First-principles data

- neutral In–N bond hydrolysis in In(OH)₂(H₂O)–NHIn(OH)₂(H₂O) (InN cluster model) in water, hydrolyzed in pure water, 3 more waters included explicitly: PBE0-D3(BJ)/SMD//B3LYP-D4 (remark: this method missed its lab check; the change with temperature is unreliable; the metal has fewer neighbors than in many solids, so may react far more easily than its film; the metal may hold too few waters; ωB97M-V's barriers on metals are below measured ones; forms with a further bridge, which can be much lower, were left out) log10(k_Eyring/s⁻¹) per bond at 80 °C in pure water 5.1, log10(k_Eyring/s⁻¹) per bond at 160 °C in pure water 6.3
- neutral Ta–O bond hydrolysis in TaO(OH)₂–OTaO(OH)₂ (Ta₂O₅ cluster model) in water, hydrolyzed in pure water, 2 more waters included explicitly: PBE0-D3(BJ)/SMD//B3LYP-D4 (remark: this method missed its lab check; the change with temperature is unreliable; rough, as its top isn't a saddle; the metal has fewer neighbors than in many solids, so may react far more easily than its film; the metal may hold too few waters; ωB97M-V's barriers on metals are below measured ones; forms with a further bridge, which can be much lower, were left out) log10(k_Eyring/s⁻¹) per bond at 80 °C in pure water 5.9, log10(k_Eyring/s⁻¹) per bond at 160 °C in pure water 7.2
- aqueous cleavage of the Si-H bond of Si-H on the dimer of a nine-atom cage cut from Si(100) and capped with H (a cluster model of silicon) by OH⁻ with N(CH3)4⁺, associative mechanism, 3 additional explicit waters, preformed etchant complex at 1 mol/L: r2SCAN-D4/SMD//B3LYP-D4 (remark: this method missed its lab check; the change with temperature is unreliable) decadic logarithm of the Eyring–Polanyi rate per bond in s⁻¹ at 80 °C with the pre-formed etchant complex at 1 mol dm⁻³ 3.5
- In–N bond cleavage in In(NH₂)₂(NH₃)-NHIn(NH₂)₂(NH₃) (a cluster model of InN) by HF₂⁻ in aqueous solution, plus 3 explicit H2O, etchant conc. 1 M, route beginning with attachment of the incoming group to the metal: r2SCAN-D4/SMD//B3LYP-D4 (remark: this method missed its lab check; the change with temperature is unreliable; the metal has fewer neighbors than in many solids, so may react far more easily than its film; the metal may hold too few waters; ωB97M-V's barriers on metals are below measured ones; forms with a further bridge, which can be much lower, were left out) base-10 logarithm of the per-bond Eyring rate in s⁻¹ at 80 °C and an etchant concentration of 1 mol L⁻¹ 5.1
- cleavage of the Si-H bond of SiH(GeH₃)₂-H (a cluster model of SiGe) by OH⁻ with N(CH₃)₄⁺ in aqueous solution, associative mechanism, 3 additional explicit waters, preformed etchant complex at 1 mol/L: PBE0-D3(BJ)/SMD//B3LYP-D4 (remark: this method missed its lab check; the change with temperature is unreliable; rough, as its top isn't a saddle) decadic logarithm of the Eyring–Polanyi rate per bond in s⁻¹ at 80 °C with the pre-formed etchant complex at 1 mol dm⁻³ 1.5
- the aqueous cleavage of the Al-O bond of Al(OH)2(H2O)-OAl(OH)2(H2O) (a cluster model of Al2O3) by HO2⁻ (keeping its O-O bond), 3 further explicit waters, etchant at 1 mol/L, a path on which the metal first binds the new group: ωB97M-V/C-PCM//B3LYP-D4 (remark: this method missed its lab check; the change with temperature is unreliable; the metal has fewer neighbors than in many solids, so may react far more easily than its film; the metal may hold too few waters; ωB97M-V's barriers on metals are below measured ones; forms with a further bridge, which can be much lower, were left out) base-10 logarithm of the per-bond Eyring rate in s⁻¹ at 80 °C and an etchant concentration of 1 mol L⁻¹ 6.3
- aqueous YCl₂(H₂O)-OY(OH)₂(H₂O) + H₂O₂ reaction (Y–O cleaved, etchant O–O bond preserved, Y₂O₃ cluster model), plus 3 explicit H2O, etchant conc. 1 M, route beginning with attachment of the incoming group to the metal: PBE0-D3(BJ)/SMD//B3LYP-D4 (remark: this method missed its lab check; the change with temperature is unreliable; the metal has fewer neighbors than in many solids, so may react far more easily than its film; the metal may hold too few waters; ωB97M-V's barriers on metals are below measured ones; forms with a further bridge, which can be much lower, were left out) base-10 logarithm of the per-bond Eyring rate in s⁻¹ at 80 °C and an etchant concentration of 1 mol L⁻¹ 7.0
- aqueous-phase scission of the hafnium–oxygen bond in Hf(OH)₃-OHf(OH)₃ (a molecular model for HfO₂) by the F⁻ ion, plus 4 explicit H2O, etchant conc. 1 M, route beginning with attachment of the incoming group to the metal: ωB97M-V/C-PCM//B3LYP-D4 (remark: this method missed its lab check; the change with temperature is unreliable; the metal has fewer neighbors than in many solids, so may react far more easily than its film; the metal may hold too few waters; ωB97M-V's barriers on metals are below measured ones; forms with a further bridge, which can be much lower, were left out) base-10 logarithm of the per-bond Eyring rate in s⁻¹ at 80 °C and an etchant concentration of 1 mol L⁻¹ 4.2
- aqueous H₂O₂–F⁻ oxidation of the Si–Si bond of SiHF₂–SiH₃ as a molecular model of silicon, 3 more explicit waters, c(etchant) = 1 mol/L, etchant preassembled, oxidation in multiple steps: r2SCAN-D4/SMD//B3LYP-D4 (remark: this method missed its lab check; the change with temperature is unreliable) decadic logarithm of the Eyring–Polanyi rate per bond in s⁻¹ at 80 °C with the pre-formed etchant complex at 1 mol dm⁻³ 7.2
- cleavage of the Si–O bond in Si(CH₃)₂(OH)-OSiH₃, a molecular model of low-k organosilicate glass, by the H₂F₃⁻ ion in water, associative attack at 1 molar etchant, with 3 more water molecules included explicitly: PBE0-D3(BJ)/SMD//B3LYP-D4 (remark: this method missed its lab check; the change with temperature is unreliable) base-10 logarithm of the per-bond Eyring rate in s⁻¹ at 80 °C and an etchant concentration of 1 mol L⁻¹ -0.3
- wet-etch step in which HCl in water breaks the Sc-O bond of the Sc₂O₃ cluster model Sc(OH)F(H₂O)-OSc(OH)₂(H₂O), route starting with metal binding of the new group, in 1 M pre-associated etchant with 3 extra explicit solvent waters: LC-ωPBE-D3(BJ)/SMD//B3LYP-D4 (remark: this method missed its lab check; the change with temperature is unreliable; the metal has fewer neighbors than in many solids, so may react far more easily than its film; the metal may hold too few waters; ωB97M-V's barriers on metals are below measured ones; forms with a further bridge, which can be much lower, were left out) decadic logarithm of the Eyring–Polanyi rate per bond in s⁻¹ at 80 °C with the pre-formed etchant complex at 1 mol dm⁻³ 5.1
- Sn–O bond cleavage in Sn(OH)-OSnOH (a cluster model of SnO) by OH⁻ in aqueous solution, explicit solvation by 3 extra waters, 1 molar etchant, hydrolytic mechanism: ωB97M-V/C-PCM//B3LYP-D4 (remark: this method missed its lab check; the change with temperature is unreliable; rough, as its top isn't a saddle; the metal has fewer neighbors than in many solids, so may react far more easily than its film; the metal may hold too few waters; ωB97M-V's barriers on metals are below measured ones; forms with a further bridge, which can be much lower, were left out) base-10 logarithm of the per-bond Eyring rate in s⁻¹ at 80 °C and an etchant concentration of 1 mol L⁻¹ 7.3
- rupture of the Ti–O linkage of Ti(OSiH₃)₂(OH)–OSiH₃ (a molecular model of titanium silicate) on reaction with HF in water, plus 3 explicit H2O, etchant conc. 1 M, route beginning with attachment of the incoming group to the metal: r2SCAN-D4/SMD//B3LYP-D4 (remark: this method missed its lab check; the change with temperature is unreliable; the metal has fewer neighbors than in many solids, so may react far more easily than its film; the metal may hold too few waters; ωB97M-V's barriers on metals are below measured ones; forms with a further bridge, which can be much lower, were left out) base-10 logarithm of the per-bond Eyring rate in s⁻¹ at 80 °C and an etchant concentration of 1 mol L⁻¹ 5.9
- aqueous-phase scission of the tin–oxygen bond in SnF₃-OSn(OH)₃ (a molecular model for SnO₂) by the F⁻ ion, plus 3 explicit H2O, etchant conc. 1 M, route beginning with attachment of the incoming group to the metal: PBE0-D3(BJ)/SMD//B3LYP-D4 (remark: this method missed its lab check; the change with temperature is unreliable; rough, as its top isn't a saddle; the metal has fewer neighbors than in many solids, so may react far more easily than its film; the metal may hold too few waters; ωB97M-V's barriers on metals are below measured ones; forms with a further bridge, which can be much lower, were left out) base-10 logarithm of the per-bond Eyring rate in s⁻¹ at 80 °C and an etchant concentration of 1 mol L⁻¹ 1.7
- the aqueous cleavage of the Ge-O bond of Ge(OH)-OGeOH (a cluster model of GeO) by OH⁻, 3 further explicit waters, etchant at 1 mol/L, associative path: ωB97M-V/C-PCM//B3LYP-D4 (remark: this method missed its lab check; the change with temperature is unreliable) base-10 logarithm of the per-bond Eyring rate in s⁻¹ at 80 °C and an etchant concentration of 1 mol L⁻¹ 1.5
- aqueous oxidation of the Si-H bond of Si(OSiH3)2(SiH3)-H (a cluster model of silicon's native oxide) by H2O2 with F⁻, 3 more explicit waters, c(etchant) = 1 mol/L, etchant preassembled, oxidation in multiple steps: ωB97M-V/C-PCM//B3LYP-D4 (remark: this method missed its lab check; the change with temperature is unreliable) decadic logarithm of the Eyring–Polanyi rate per bond in s⁻¹ at 80 °C with the pre-formed etchant complex at 1 mol dm⁻³ -1.3
- the aqueous oxidation of the Si-H bond of SiH2(OH)-H by peracetic acid, 3 further explicit waters, etchant at 1 mol/L, multistep oxidation: ωB97M-V/C-PCM//B3LYP-D4 (remark: this method missed its lab check; the change with temperature is unreliable) base-10 logarithm of the per-bond Eyring rate in s⁻¹ at 80 °C and an etchant concentration of 1 mol L⁻¹ -3.9
- Si–Ge oxidation by Cl₂(aq) in SiGe modeled as the SiH₂(GeH₃)-GeH₃ cluster, 3 additional explicit water molecules, 1 M etchant, single-step oxidation: LC-ωPBE-D3(BJ)/SMD//B3LYP-D4 (remark: this method missed its lab check; the change with temperature is unreliable; ωB97M-V's barriers for Ge and SiGe are far above those from measured etch rates) base-10 logarithm of the per-bond Eyring rate in s⁻¹ at 80 °C and an etchant concentration of 1 mol L⁻¹ -6.4
- the aqueous cleavage of the Ge-Ge bond of Ge(OH)2-Ge on an edge of a ten-atom cage cut from germanium and capped with H, as on a (100) face (a cluster model of germanium) by F⁻, 3 further explicit waters, etchant at 1 mol/L, associative path: LC-ωPBE-D3(BJ)/SMD//B3LYP-D4 (remark: this method missed its lab check; the change with temperature is unreliable; ωB97M-V's barriers for Ge and SiGe are far above those from measured etch rates) base-10 logarithm of the per-bond Eyring rate in s⁻¹ at 80 °C and an etchant concentration of 1 mol L⁻¹ -9.3
- the aqueous cleavage of the Si-O bond of SiF2-O in the ring SiF2O(SiH2O) (a cluster model of strained SiO2) by F⁻, 3 further explicit waters, etchant at 1 mol/L, associative path: PBE0-D3(BJ)/SMD//B3LYP-D4 (remark: this method missed its lab check; the change with temperature is unreliable; rough, as its top isn't a saddle) base-10 logarithm of the per-bond Eyring rate in s⁻¹ at 80 °C and an etchant concentration of 1 mol L⁻¹ 6.1
- the aqueous cleavage of the Y-O bond of Y(OH)F(H2O)-OY(OH)2(H2O) (a cluster model of Y2O3) by H2O2 (keeping its O-O bond), 3 further explicit waters, etchant at 1 mol/L, a path on which the metal first binds the new group: ωB97M-V/SMD//B3LYP-D4 (remark: this method missed its lab check; the change with temperature is unreliable; the metal has fewer neighbors than in many solids, so may react far more easily than its film; the metal may hold too few waters; ωB97M-V's barriers on metals are below measured ones; forms with a further bridge, which can be much lower, were left out) base-10 logarithm of the per-bond Eyring rate in s⁻¹ at 80 °C and an etchant concentration of 1 mol L⁻¹ 6.1
- oxidation by aqueous HO₂⁻ of the Ge–Ge bond in germanium modeled as a Ge(OH)F₂–GeH₃ cluster, 3 extra explicit H2O, [etchant] = 1 M, multistep oxidation pathway: LC-ωPBE-D3(BJ)/SMD//B3LYP-D4 (remark: this method missed its lab check; the change with temperature is unreliable; B3LYP-D4 and ωB97M-V disagree, so the saddle may be misplaced; ωB97M-V's barriers for Ge and SiGe are far above those from measured etch rates) base-10 logarithm of the per-bond Eyring rate in s⁻¹ at 80 °C and an etchant concentration of 1 mol L⁻¹ -6.3
- Si–N bond cleavage in Si(OH)₃-N(CH₃)SiH₃ (a cluster model of SiCN) by HF₂⁻ in aqueous solution, associative attack at 1 molar etchant, with 3 more water molecules included explicitly: PBE0-D3(BJ)/SMD//B3LYP-D4 (remark: this method missed its lab check; the change with temperature is unreliable; ωB97M-V's Si-N barriers are far below those from measured etch rates) base-10 logarithm of the per-bond Eyring rate in s⁻¹ at 80 °C and an etchant concentration of 1 mol L⁻¹ 2.6
- Si–O bond cleavage in SiH(GeH₃)₂-OH (a cluster model of SiGe) by HF₂⁻ in aqueous solution, associative attack at 1 molar etchant, with 3 more water molecules included explicitly: PBE0-D3(BJ)/SMD//B3LYP-D4 (remark: this method missed its lab check; the change with temperature is unreliable) base-10 logarithm of the per-bond Eyring rate in s⁻¹ at 80 °C and an etchant concentration of 1 mol L⁻¹ 2.7
- reaction of H₃O⁺(aq) with the InP model cluster In(OH)₂(H₂O)-PH₂ that hydrolyzes the In–P bond, 1 further explicit water, etchant at 1 mol/L, hydrolysis: LC-ωPBE-D3(BJ)/SMD//B3LYP-D4 (remark: this method missed its lab check; the change with temperature is unreliable; the metal has fewer neighbors than in many solids, so may react far more easily than its film; the metal may hold too few waters; with so few waters the barrier may be far off; ωB97M-V's barriers on metals are below measured ones) base-10 logarithm of the per-bond Eyring rate in s⁻¹ at 80 °C and an etchant concentration of 1 mol L⁻¹ -1.4, base-10 logarithm of the per-bond Eyring rate in s⁻¹ at 160 °C and an etchant concentration of 1 mol L⁻¹ 0.8
- the aqueous cleavage of the Si-H bond of Si(OH)3-H by HF with H3O⁺, 3 further explicit waters, etchant at 1 mol/L, its parts already together, associative path: DLPNO-CCSD(T)/CBS//B3LYP-D4 plus ωB97M-V/SMD solvation (remark: this method missed its lab check; the change with temperature is unreliable) decadic logarithm of the Eyring–Polanyi rate per bond in s⁻¹ at 80 °C with the pre-formed etchant complex at 1 mol dm⁻³ -0.1
- aqueous-phase scission of the indium–nitrogen bond in In(NH₂)₂(NH₃)-NHIn(NH₂)₂(NH₃) (a molecular model for InN) by the F⁻ ion, plus 3 explicit H2O, etchant conc. 1 M, route beginning with attachment of the incoming group to the metal: LC-ωPBE-D3(BJ)/SMD//B3LYP-D4 (remark: this method missed its lab check; the change with temperature is unreliable; the metal has fewer neighbors than in many solids, so may react far more easily than its film; the metal may hold too few waters; ωB97M-V's barriers on metals are below measured ones; forms with a further bridge, which can be much lower, were left out) base-10 logarithm of the per-bond Eyring rate in s⁻¹ at 80 °C and an etchant concentration of 1 mol L⁻¹ 5.4
- cleavage of the Si–O bond in the oxynitride cluster model Si(NH₂)₂(OH)–OSiH₃ of silicon oxynitride by F⁻ and NH₄⁺ in water, associative mechanism, 3 additional explicit waters, preformed etchant complex at 1 mol/L: LC-ωPBE-D3(BJ)/SMD//B3LYP-D4 (remark: this method missed its lab check; the change with temperature is unreliable; probably overstates the barrier, as another protonated group would leave first) decadic logarithm of the Eyring–Polanyi rate per bond in s⁻¹ at 80 °C with the pre-formed etchant complex at 1 mol dm⁻³ 2.3
- B–O bond cleavage in B(OH)₂-OSi(OH)₃ (a borosilicate glass cluster model) by HF₂⁻ in aqueous solution, associative attack at 1 molar etchant, with 4 more water molecules included explicitly: ωB97M-V/C-PCM//B3LYP-D4 (remark: this method missed its lab check; the change with temperature is unreliable) base-10 logarithm of the per-bond Eyring rate in s⁻¹ at 80 °C and an etchant concentration of 1 mol L⁻¹ 5.3
- the aqueous cleavage of the Si-Ge bond of Si(GeH3)(OH)2-GeH3 (a cluster model of SiGe) by water, 2 further explicit waters, in pure water, associative path: ωB97M-V/C-PCM//B3LYP-D4 (remark: this method missed its lab check; the change with temperature is unreliable; ωB97M-V's barriers for Ge and SiGe are far above those from measured etch rates) log10(k_Eyring/s⁻¹) per bond at 80 °C in pure water -0.9, log10(k_Eyring/s⁻¹) per bond at 160 °C in pure water 0.2
- Si-Si bond cleavage in SiH₂(SiH₃)-SiH₃ (a cluster model of silicon) by OH⁻ in aqueous solution, 1 M etchant, no further explicit water, associative path: ωB97M-V/C-PCM//B3LYP-D4 (remark: this method missed its lab check; the change with temperature is unreliable; with so few waters the barrier may be far off) base-10 logarithm of the per-bond Eyring rate in s⁻¹ at 80 °C and an etchant concentration of 1 mol L⁻¹ 8.7
- aqueous-phase scission of the silicon–nitrogen bond in SiF₃-N(CH₃)SiH₃ (a molecular model for SiCN) by the F⁻ ion, associative attack at 1 molar etchant, with 3 more water molecules included explicitly: DLPNO-CCSD(T)/CBS//B3LYP-D4 plus ωB97M-V/SMD solvation (remark: this method missed its lab check; the change with temperature is unreliable; ωB97M-V's Si-N barriers are far below those from measured etch rates) base-10 logarithm of the per-bond Eyring rate in s⁻¹ at 80 °C and an etchant concentration of 1 mol L⁻¹ 5.5